First-principles data

compound & system & theory & remark & metal off-center displacement along the metal–oxygen chain axis [angstrom] \\
\hline
monolayer HfOI$_2$ in the NbOI$_2$ structure & after relaxation of an initially polar structure & GGA-PBEsol & the same calculation in r2SCAN+rVV10 missed its lab check; it has no polar well & 0.000 \\
an NbOI2-type monolayer of ZrOI2 & relaxed from a polar start & r²SCAN+rVV10 & this method missed its lab check; it has no polar well & 0.000 \\
an NbOI2-type monolayer of NbOI2 & at +2% strain along the halogen-bridged axis with the other axis held, relaxed from a polar start & DFT-LDA & the same calculation in r2SCAN+rVV10 missed its lab check; it has no polar well & 0.000 \\